At the r2SCAN+U level, monoclinic FeSr2SbO6 (C2/m) shows a largest atomic moment of 4.01 μB, a magnetisation of 0.00 T and a lead of parallel spins over the best other order of -45 meV per magnetic atom.
At the r2SCAN+U level, orthorhombic thallium chromium fluoride TlCr2F5 (Immm) shows a largest atomic moment of 3.00 μB, a magnetisation of 0.00 T and a lead of parallel spins over the best other order of -52 meV per magnetic atom.
At the r2SCAN+rVV10 level, orthorhombic thallium gadolinium bromide TlGdBr6 (F222) shows a largest atomic moment of 6.97 μB, a magnetisation of 0.00 T and a lead of parallel spins over the best other order of -1 meV per magnetic atom.
According to r2SCAN+rVV10, K2CoO3 (Cm) has a largest atomic moment of 2.74 μB, a magnetisation of 0.00 T and a lead of parallel spins over the best other order of -320.8 meV per magnetic atom.
At the r2SCAN+U level, orthorhombic cobalt aluminum fluoride CoAlF6 (Cmm2) shows a largest atomic moment of 3.13 μB, a magnetisation of 0.00 T and a lead of parallel spins over the best other order of -138 meV per magnetic atom.
According to r2SCAN+U, tetragonal Ni5Li6O5F6 (I4/mmm) has a largest atomic moment of 1.67 μB, a magnetisation of 0.00 T and a lead of parallel spins over the best other order of -258 meV per magnetic atom.
At the r2SCAN+U+rVV10 level, trigonal V8O7F2 (P-3m1) shows a largest atomic moment of 2.19 μB and a magnetisation of 0.00 T.
At the r2SCAN meta-GGA level, monoclinic V3O7 (trivanadium heptoxide) (C2) (remark: the magnetic order is undecided) shows a largest atomic moment of 0.55 μB, a magnetisation of 0.04 T and a lead of parallel spins over the best other order of 0.0 meV per magnetic atom.
According to r2SCAN meta-GGA, tetragonal Pa-U-Sn compound Pa2USn (I4/mcm) has a largest atomic moment of 1.70 μB, a magnetisation of 0.00 T, a size of the spin polarisation at Fermi level of 0.0 % and a lead of parallel spins over the best other order of -91 meV per magnetic atom.
At the r2SCAN meta-GGA level, tetragonal yttrium rhodium silicide Y4RhSi (P4/mcc) shows a largest atomic moment of 0.16 μB, a magnetisation of 0.13 T, a size of the spin polarisation at Fermi level of 23 % and a lead of parallel spins over the best other order of 23 meV per magnetic atom.
According to r2SCAN+rVV10, CsTc3Te3 (Immm) (remark: the magnetic order is undecided) has a largest atomic moment of 1.03 μB, a magnetisation of 0.00 T, a size of the spin polarisation at Fermi level of 0.0 % and a lead of parallel spins over the best other order of -1 meV per magnetic atom.
At the r2SCAN meta-GGA level, tetragonal vanadium manganese silicide V2MnSi2 (P4/mbm) shows a largest atomic moment of 3.17 μB, a magnetisation of 0.00 T, a size of the spin polarisation at Fermi level of 0.0 % and a lead of parallel spins over the best other order of -70 meV per magnetic atom.